With PBE+D3(BJ), we obtain for WSeTe (P63mc) a volumetric mass density of 9.859 g/cm³, an average nearest-neighbor distance of 2.604 angstrom, an a-axis lattice constant of 3.388 angstrom, a unit-cell parameter c of 13.23 angstrom and a mean bond length between the W site and its 6 nearest neighbours of 2.633 angstrom.